First-principles data

monoclinic HfO2 (P21/c), Si on Hf's site next to Ti on Hf's site, charge -1, C1 symmetry / PBEsol at r2SCAN's lattice / mean distance from Si to 3 O neighbours (for the defect's Si): 1.666 Å
monoclinic zirconia, nearest-neighbor Si(Zr)–C(O) pair, C1-symmetric defect at the 4-fold O site, q = -2 / r²SCAN (remark: the structure may be metastable in r2SCAN) / mean distance from Si to 3 O neighbours (for the defect's Si): 1.682 Å / bond length C-Si (at the defect): 1.817 Å / net spin moment: 0 μB
HZO (HfZrO4) (No. 7), nearest-neighbor Si(Hf)–Al(Zr) pair, polar orthorhombic phase, alternating Hf and Zr (001) layers, charge state -1, C1 symmetry / RPBE at r2SCAN's lattice / mean distance from Si to 3 O neighbours (for the defect's Si, 96-site cell, one k-point): 1.770 Å
cubic yttrium oxide (No. 206), nearest-neighbor Si(Y)–Hf(Y) pair, charge state 0, C1 symmetry / PBEsol at r2SCAN's lattice / mean distance from Si to 3 O neighbours (for the defect's Si): 1.718 Å